Calculations on Cs2AuSbBr6 (space group #123) with r2SCAN (remark: doubtful) yield a Fermi-level density of states of 0.164 states/eV per atom.